First-principles data

At the DFT (r2SCAN) level, hexagonal intermetallic Co6IrPt (space group P-6m2, no. 187) shows a bulk modulus B0 of 240 GPa.

At the DFT (r2SCAN) level, orthorhombic intermetallic Zr2AuGa3 (space group Fmmm, no. 69) shows a mean interband ε″ (800–2500 nm) of 33.

At the DFT (r2SCAN) level, SrPd4Zn2Al (space group R-3m) shows a formation energy per atom of -0.65 eV/atom.

According to DFT (r2SCAN), monoclinic intermetallic La3Pt4Ga2 (space group C2/m, no. 12) has a ρ × λ (worst axis) of 24.0 ×10⁻¹⁶ Ω m².